- dissociation of SiH2I2* into SiHI2* and H* on the Si-terminated C54 TiSi2(111) surface precovered with 8.8 Br atoms/nm², 1.36 nm² surface supercell: harmonic transition-state theory on RPBE//rev-vdW-DF2 (remark: the layer has a lower arrangement that the search missed; the barrier may be too high, as the path starts above the reactants' lowest state; the surface itself rearranges; counts from the reactant's rearranged layer; the top may be too high, as its layer is in a higher form than the reactant's; the search may have missed a lower arrangement of the layer; may include a further rebuilding of the surface; the layer is metastable) log10 of the unblocked reaction probability per gas-surface encounter at 300 °C (no blocking by the layer) -30.4
- layered hexagonal (held flat) GaN with Ca on 8.33% of the cation sites and Si on 8.33% of the cation sites, clamped to the wurtzite phase's (0001) plane at +2% biaxial strain, one quasi-random Ga40Ca4Si4N48 cell: DFT (LDA) (remark: not checked against measurements) ΔE vs. wurtzite film 432.3 meV per formula unit
- gaseous RuH(CO), name: carbonylhydridoruthenium: binary-encounter-Bethe (BEB) theory on G0W0 levels//ωB97X-D3(BJ) (remark: not checked against measurements) total electron impact ionisation cross-section at 50 eV 10.4 Å², total electron impact ionisation cross-section at 70 eV 11.0 Å², total electron impact ionisation cross-section at 100 eV 10.7 Å², total electron impact ionisation cross-section at 200 eV 8.72 Å², total electron impact ionisation cross-section at 500 eV 5.26 Å², total electron impact ionisation cross-section at 1000 eV 3.22 Å²
- bond scission in Ni(CH2CHCH2)2* to give Ni(CH2CHCH2)* and CH2CHCH2* on Si-terminated NiSi2(111) with a pre-existing Ni adlayer of 15.6 atoms per nm², 1.15 nm² surface supercell: rev-vdW-DF2 (remark: this method missed its lab check on clean surfaces' barriers; an earlier saddle may be higher; it binds differently on the clean surface) change in transition-state energy from the clean surface, with both energies relative to the gas 0.33 eV
- oxygen vacancy (V_O) in amorphous indium silicon oxide with In:Si = 5:1, averaged over 6 O sites, each coordinated by 4 In: DFT-HSE06 (remark: a learned potential made the glass; not checked against measurements; the RPA puts such levels lower in energy; leaves out sites that trap nothing; some of its traps are shallow in r2SCAN, and may ionise in a larger cell) E_CBM - E(2+/0) -0.20 eV, CTL (+2/0) depth from the CBM, including any downhill hop at each charge -0.44 eV
- monoclinic (P21/c) HfO2 with Ba on 3.12% of the cation sites and Mo on 3.12% of the cation sites, stress-free, one quasi-random Hf30BaMoO64 cell: r2SCAN+rVV10 mean Z* of Ba 2.92 e, mean Z* of Hf 5.17 e, mean Z* of Mo 6.38 e, mean Z* of O -2.57 e
- Al4Sb3As (#215), Na(Al) defect, ordered alloy, under the most favorable growth conditions for the defect, Δμ_Na = -0.88 eV and Δμ_Al = -0.48 eV relative to the elemental phases: r2SCAN+rVV10 with HSE06 band edges (remark: not checked against measurements) E_form at the VBM (q = -1) 2.86 eV, E_form at the VBM (q = -2) 3.60 eV, defect formation energy at mid-gap 2.15 eV
- reaction H2* → 2 H* on Al-terminated Al3Ta(110) precovered with 21.5 H per nm², 1.4 nm² surface supercell: r2SCAN+rVV10//rev-vdW-DF2 (remark: not checked against measurements; the layer rearranges into a higher form than its reference, and a lower one may exist; the layer is metastable; the products may have a lower form, or attract) reaction energy relative to isolated adsorbed species, without coadsorbate interactions 0.61 eV
- near-interfacial C DB (three back bonds to Si) with added F in a stack of Al2O3 on (0001)-face 4H-SiC, at a depth of 1.0 Å in 4H-SiC, measured from interface 2 between its C face (000-1) and Al2O3: DFT-r2SCAN (remark: one site in one model; a metastable level in HSE06; a lower structure may be missing; the passivant doesn't stay bonded at the defect; the defect moves or rebonds away from this site; involves a charge that breaks a bond of the interface's own; the carrier is trapped on other atoms nearby; its depth differs with its charge; the same calculation in HSE06 missed its lab check) defect level (-1/-2) above EV of 4H-SiC 0.64 eV
- 2H-WS2 (P63/mmc) with F on 1% of the S sites (3.7×10²⁰ cm⁻³), bulk layered crystal, periodic array of neutral dopants, at the undoped r2SCAN+rVV10 lattice, site symmetry m, no spin-orbit coupling: r2SCAN on r2SCAN+rVV10 geometries (remark: not checked against measurements; another form is close in energy, and other methods may prefer it; the conduction band edge is ill-defined) doping-induced shift ΔE of the lowest sublevel of the split CB edge for minority-spin electrons -0.066 eV, spectral wt. (lowest CB-edge sublevel, minority spin) 30 %, shift of the second-lowest minority-spin CBM-derived level upon doping 0.016 eV, share of the conduction-band-edge spectral weight in its second-lowest split component (minority spin) 63 %
- the aqueous cleavage of the Zr-O bond of Zr(OH)F2-OZr(OH)3 (a cluster model of ZrO2) by F⁻, 3 further explicit waters, etchant at 1 mol/L, a path on which the metal first binds the new group: ωB97M-V/C-PCM//B3LYP-D4 (remark: this method missed its lab check; includes the metal's uptake of water; the metal may hold too few waters; forms with a further bridge, which can be much lower, were left out) G(product complex) − G(separated reactants) at 25 °C -149.7 kJ mol⁻¹
- gas-phase ligand-exchange reaction SiHF3 + SiH4 → SiH2F2 + SiH3F: ωB97M-V//ωB97X-D3(BJ) Eckart transmission coefficient for the highest-energy transition state at 100 °C 1, Eckart transmission coefficient for the highest-energy transition state at 200 °C 1, Eckart transmission coefficient for the highest-energy transition state at 300 °C 1, Eckart transmission coefficient for the highest-energy transition state at 400 °C 1
- an O vacancy with added NH near the interface of amorphous HfO2 on amorphous InGaZn4O7, 0.2 Å into the amorphous HfO2 from interface 1: HISS (remark: one site in one model; shallow levels aren't counted; the passivant doesn't stay bonded at the defect; the defect moves or rebonds away from this site; a nearby site is lower; a lower state of another sort isn't counted; includes a wider rearrangement of the stack; a more oxidized form may be more stable; its depth differs with its charge) energetically favored charge state with the Fermi level at the top of the valence band of amorphous InGaZn4O7 6 e
- Ru(acac)2(CO)2 adsorbed on Ru(0001) precovered with 15.7 Zn per nm², 1.59 nm² cell, acac: acetylacetonate: rev-vdW-DF2 longest C-C bond length in the adsorbate 1.51 Å, length of the longest Ru-O bond within the adsorbed species 2.07 Å, length of the longest C-O bond within the adsorbed species 1.28 Å, length of the longest Ru-C bond within the adsorbed species 1.87 Å
- bilayer of GaSe-type GaInSe2 (Se-Ga-In-Se from the bottom) sliding from AbbA BaaB to AbbA CbbC stacking, stacking written from the bottom layer up, anion sites capitalized: DFT (LDA) (remark: not checked against measurements) peak interlayer shear stress (out of AbbA CbbC stacking) 346 MPa
- the intermediate in the aqueous cleavage of the Si-N bond of Si(NH2)2(OH)-NH2 (a cluster model of silicon nitride) by H2PO4⁻, 3 further explicit waters, etchant at 1 mol/L, associative path; at this point: adduct: B3LYP-D4/C-PCM Si(central)–N(leaving) bond length 2.030 Å